Computed values

La<sub>2</sub>Ti<sub>4</sub>O<sub>11</sub> (P31c) was studied in r²SCAN, where its net moment equals 0.00 μB/atom.

NbS<sub>4</sub> (Cccm) (spin-restricted) was studied in r2SCAN+rVV10, where its volume equals 22.3 Å³/atom.

Within r²SCAN, Ti3GaC4 (Pm-3m) is found to have a density of 5.29 g/cm³, an energy above competing phases of 421 meV/atom, a cohesive energy of 6.23 eV/atom and a states at Fermi level of 0.26 per eV per atom.

Within rev-vdW-DF2, HgTaS<sub>2</sub> (P6<sub>3</sub>/mmc) is found to have an energy of formation of -0.84 eV/atom.

Within HSE06, GaAl<sub>4</sub>As<sub>5</sub> (Cmc2<sub>1</sub>) is found to have a volume of 23.0 Å³/atom.

SrCuPF (P4/nmm) was studied in r2SCAN+rVV10, where its volume equals 16.9 Å³/atom.

Within optB86b-vdW, Ba3BiAu3F3 (R-3m) is found to have a computed band gap of 0.00 eV.

Within r2SCAN+rVV10, an Y<sub>15</sub>Bi<sub>4</sub>Mg<sub>5</sub>AsSe<sub>15</sub>(01-18) slab (R-3m) is found to have a surface energy of 0.68 J/m2.